We ran PET-OMat-S (machine-learned potential) on FePd2Au (P4/mmm, No. 123) and found that its elastic constant C44 is 66.14 GPa, its Poisson's ratio (Hill average) is 0.359, its longitudinal speed of sound in a polycrystal is 3.973 km/s, its transverse speed of sound in a polycrystal is 1.865 km/s and its elastic Debye temperature is 252.1 K.
When Sn3Si5 (P3m1, No. 156) is calculated with GFN1-xTB (tight binding), the elastic constant C44 is 11.09 GPa, the Poisson's ratio (Hill average) is 0.361 and the Vickers hardness (empirical estimate) is 2.665 GPa.
We ran MACE-MPA-0 (machine-learned potential) on VNi8 (I4/mmm, No. 139) and found that its elastic constant C44 is 131.2 GPa, its Poisson's ratio (Hill average) is 0.307, its longitudinal speed of sound in a polycrystal is 6.237 km/s, its transverse speed of sound in a polycrystal is 3.292 km/s and its elastic Debye temperature is 491.8 K.
We ran SevenNet-l3i5 (machine-learned potential) on CaRu2GeAs (I4mm) and found that its elastic constant C44 is 28.01 GPa, its Poisson's ratio (Hill average) is 0.343, its longitudinal speed of sound in a polycrystal is 4.651 km/s, its transverse speed of sound in a polycrystal is 2.273 km/s and its elastic Debye temperature is 287.0 K.
We ran MACE-MPA-0 (machine-learned potential) on VAu8 (I4/mmm, No. 139) (remark: not the ground state) and found that its elastic constant C44 is 39.47 GPa, its Poisson's ratio (Hill average) is 0.409, its longitudinal speed of sound in a polycrystal is 3.120 km/s, its transverse speed of sound in a polycrystal is 1.226 km/s and its elastic Debye temperature is 158.6 K.
We ran PET-OMAD-S (machine-learned potential) on HfTiAg2 (P4mm, No. 99) and found that its elastic constant C44 is 87.03 GPa, its Poisson's ratio (Hill average) is 0.308, its longitudinal speed of sound in a polycrystal is 4.312 km/s, its transverse speed of sound in a polycrystal is 2.270 km/s and its elastic Debye temperature is 290.3 K.
When Ti2Mo2Rh (I4/mmm) is calculated with PET-OMat-S (machine-learned potential), the elastic constant C44 is 78.59 GPa, the Poisson's ratio (Hill average) is 0.309, the longitudinal speed of sound in a polycrystal is 6.033 km/s, the transverse speed of sound in a polycrystal is 3.174 km/s and the elastic Debye temperature is 424.1 K.
When AgCuAl2S4 (I-42m, No. 121) is calculated with PET-MAD-S 1.6+D3(BJ) (machine-learned potential), the elastic constant C44 is 31.96 GPa, the Poisson's ratio (Hill average) is 0.353, the longitudinal speed of sound in a polycrystal is 5.468 km/s, the transverse speed of sound in a polycrystal is 2.609 km/s and the elastic Debye temperature is 325.1 K.